Computed values

Within PBE0, Cu2O in Pn-3m (-0.75% biaxial strain in the (001) plane) is found to have a calculated band gap of 2.86 eV. When unstrained Cu2O (cuprite, Pn-3m) is measured, the band gap is 2.2 eV. In2BN3 in P63mc was studied in r2SCAN, where its calculated band gap equals 0.68 eV.